Task: estimate the r2SCAN+rVV10 result for a metal-ferroelectric-metal stack of (111)-oriented Pca2_1 Hf0.5Zr0.5O2 and Pt(111) electrodes at zero bias (6 cation planes thick, ordered alloy, fcc Pt strained to fit the film, abrupt single-domain model, polarization counted from cubic fluorite, with 1/2 O added for each outermost cation at its top interface, polarized toward the top interface) (remark: not checked against measurements; an electrode reconstructed; the film became distorted at an interface; an electrode reconstructed in the reference capacitor; includes any change in the interface's reconstruction).
Answer: energy relative to the stoichiometric interface (O2 reference at 0 K, uncorrected) -1.72 eV per O added

Task: estimate the PBEsol with a finer k-mesh on r2SCAN+rVV10 geometries result for a metal-ferroelectric-metal stack of (111)-oriented Pca2_1 Hf0.5Zr0.5O2 and Rh(111) electrodes at zero bias (6 cation planes thick, ordered alloy, fcc Rh strained to fit the film, abrupt single-domain model, polarization counted from cubic fluorite, with 1/2 O added for each outermost cation at its top interface, polarized away from the top interface) (remark: not checked against measurements; includes any change in the interface's reconstruction).
Answer: energy relative to the stoichiometric interface (O2 reference at 0 K, uncorrected) -1.74 eV per O added

Task: estimate the spin-polarized r2SCAN+rVV10 on geometries relaxed without spin result for an MFM capacitor at V = 0 (film: Pca21 Hf0.5Zr0.5O2 (001), both electrodes: RuO2 (100) with O termination) (8 cation planes thick, ordered alloy, rutile RuO2 strained to fit the film, abrupt single-domain model, polarization counted from cubic fluorite, with 1/2 O added for each outermost cation at its top interface, polarized away from the top interface) (remark: not checked against measurements; the film became distorted at an interface; the reference film became distorted at an interface; includes any change in the interface's reconstruction).
Answer: energy relative to the stoichiometric interface (O2 reference at 0 K, uncorrected) 0.58 eV per O added

Task: estimate the PBEsol with a finer k-mesh on r2SCAN+rVV10 geometries result for a short-circuited W(110)/ZrO2(001)/W(110) capacitor with a polar Pca2_1 film (8 cation planes thick, bcc W strained to fit the film, abrupt single-domain model, polarization counted from cubic fluorite, with 1 O added for each outermost cation at its top interface, polarized away from the top interface) (remark: not checked against measurements; includes any change in the interface's reconstruction).
Answer: energy relative to the stoichiometric interface (O2 reference at 0 K, uncorrected) -3.82 eV per O added

Task: estimate the PBEsol on r2SCAN+rVV10 geometries result for an MFM capacitor at V = 0 (film: Pca21 HfO2 (001), both electrodes: TiN (111) with Ti termination) (8 cation planes thick, rock-salt TiN strained to fit the film, abrupt single-domain model, polarization counted from cubic fluorite, with 1 O added for each outermost cation at its top interface, polarized toward the top interface) (remark: not checked against measurements; includes any change in the interface's reconstruction).
Answer: energy relative to the stoichiometric interface (O2 reference at 0 K, uncorrected) -5.16 eV per O added